[LDA] Ru2Co2PtNi (P4/mmm): density of states within about 0.2 eV of the Fermi level = 1.766 states/eV per atom, spin polarisation near the Fermi level = -34.42 %, largest spin moment on one atom = 1.384 μB